{"formula": "AgN2Te", "sg": "P-1, no. 2", "xc": "r2SCAN+D3(BJ)", "remark": "doubtful", "hole mass (harmonic mean over directions) [m_e]": 0.677}
{"formula": "In2AsN", "sg": "P4/mmm, no. 123", "xc": "r2SCAN", "lattice constant a [Å]": 3.724, "lattice constant c [Å]": 5.229, "density [g/cm³]": 7.294, "mean distance to the nearest neighbour [Å]": 2.615, "shortest distance from In to its first shell of neighbours [Å]": 2.615, "longest distance from In to its first shell of neighbours [Å]": 2.633}
{"formula": "Ba2N2Cl", "sg": "C2/c, no. 15", "xc": "PET-OMAD-S (machine-learned potential)", "remark": "without LO-TO splitting", "highest zone-center phonon [cm⁻¹]": 1311}
{"formula": "GaIn3P3As", "sg": "Amm2, no. 38", "case": "ε_biax = +3% in the (001) plane", "xc": "r2SCAN", "energy relative to the unstrained cell [meV/atom]": 13.05, "mean in-plane stress, positive in tension [GPa]": 2.703}